Calculated properties

Within MACE-MPA-0 (machine-learned potential), Sc6AsP2Sb3 [#12] is found to have a formation energy per atom of -1.17 eV/atom.

MgSc3In2 [P4/mmm] was studied in MACE-MPA-0 (machine-learned potential), where its formation energy per atom equals -0.32 eV/atom.

Within GGA-PBEsol, CrInScF6 [#5] is found to have a formation energy per atom of -2.78 eV/atom.

Within GGA-PBEsol, TiSc4Sb5 [#139] is found to have a formation energy per atom of -0.85 eV/atom.

Within MACE-MPA-0 (machine-learned potential), Cu2Ag7 [#2] (remark: doubtful: it relaxed to a cell whose proportions differ from the given one's by over 8%) is found to have a formation energy per atom of 0.06 eV/atom.

Within MS-PBEl, AlZnCuCa [#160] (remark: doubtful: it includes the strain energy of another functional's geometry) is found to have a formation energy per atom of -0.24 eV/atom.

ordered Sn0.2Ge0.4Si0.4 [#1] was studied in GGA-PBEsol (remark: doubtful: it relaxed to a cell whose proportions differ from the given one's by over 8%), where its formation energy per atom equals 0.07 eV/atom.

WRu3Si2 [P4/mmm] was studied in r2SCAN+SOC (remark: doubtful: it includes the strain energy of another functional's geometry), where its formation energy per atom equals -0.46 eV/atom.

Within WC, NaB6C [#38] (remark: doubtful: it includes the strain energy of another functional's geometry) is found to have a formation energy per atom of -0.07 eV/atom.

MgBrAt [C2/m] was studied in rVV10, where its formation energy per atom equals -1.38 eV/atom.

SnV3Ta2 [#194] was studied in vdW-DF-cx, where its formation energy per atom equals -0.08 eV/atom.

SnLiAs [#166] was studied in PET-OMat-S (machine-learned potential), where its formation energy per atom equals -0.39 eV/atom.

Ga5N2Sb3 [#8] was studied in AM05 (remark: doubtful: it includes the strain energy of another functional's geometry), where its formation energy per atom equals 0.00 eV/atom.

CsClF2 [#58] was studied in r2SCAN+D3(BJ)-ATM (remark: doubtful: it relaxed to a cell whose proportions differ from the given one's by over 8%), where its formation energy per atom equals -1.88 eV/atom.

Within DFT-LDA, chalcopyrite CuBSe2 [I-42d] is found to have a formation energy per atom of -0.08 eV/atom.

AgMg5CaSr [#6] was studied in r²SCAN, where its formation energy per atom equals -0.08 eV/atom.

Pb2SrB3P3O15 [#5] was studied in optB86b-vdW (remark: doubtful: it includes the strain energy of another functional's geometry), where its formation energy per atom equals -2.48 eV/atom.

Al4NiRh5 [#123] was studied in GGA-PBEsol, where its formation energy per atom equals -0.85 eV/atom.

Within GGA-PBEsol, LiAgMn2Zr2S8 [Imm2] (remark: not the ground state) is found to have a formation energy per atom of -1.02 eV/atom.

Within r2SCAN-L, Al5Co2 [#194] (remark: doubtful: it includes the strain energy of another functional's geometry) is found to have a formation energy per atom of -0.45 eV/atom. In the lab, it shows a formation enthalpy of -70 kcal/mol (298 K).

IrCuS2 [#166] was studied in OFR2 (remark: doubtful: it includes the strain energy of another functional's geometry), where its formation energy per atom equals -0.35 eV/atom.

Within PET-OMAD-S (machine-learned potential), GaCdSbTe [#160] is found to have a formation energy per atom of -0.23 eV/atom.

ordered MgIn4.5Ga0.5 [#123] was studied in r²SCAN, where its formation energy per atom equals -0.02 eV/atom.

Within TM, Sn3RuSr [#107] (remark: doubtful: it includes the strain energy of another functional's geometry) is found to have a formation energy per atom of -0.41 eV/atom.

Within HSE, ordered Hf0.5Zr0.5W2 [#216] is found to have a formation energy per atom of -0.15 eV/atom.

Within GGA-PBEsol, V2NiMnO7 [#5] (remark: not the ground state) is found to have a formation energy per atom of -1.91 eV/atom.

Within PET-OMat-S (machine-learned potential), CrAg3Se4 [P-43m] is found to have a formation energy per atom of -0.21 eV/atom.

Within GGA-PBEsol, RbK2Nb3O9 [P3m1] is found to have a formation energy per atom of -2.58 eV/atom.

Ge2Si5 [#12] was studied in GGA-PBEsol, where its formation energy per atom equals 0.01 eV/atom.

Within r2SCAN+D4, La2PTe [Pmmn] (remark: doubtful: it includes the strain energy of another functional's geometry) is found to have a formation energy per atom of -1.90 eV/atom.

V3S4 [#176] was studied in SCAN+rVV10 (remark: doubtful: it includes the strain energy of another functional's geometry), where its formation energy per atom equals -1.20 eV/atom.

Sr2Pb4Te3Se3 [C2/m] was studied in GGA-PBEsol, where its formation energy per atom equals -0.90 eV/atom.